a free-standing (101) film of 4 cation layers cut from anatase (I41/amd) TiO2, 2×1 cell, with 1 × (3 O replaced by 2 N) on each face per 39 Å² cell / PBEsol on r²SCAN+rVV10 geometries (remark: not checked against measurements; these methods wrongly put other TiO2 phases below rutile) / ΔE vs. bulk rutile (P42/mnm) and free NH3, H2O, 0 K 690.1 meV per cation / parent-crystal energy referenced to the bulk P42/mnm rutile phase -63.4 meV per cation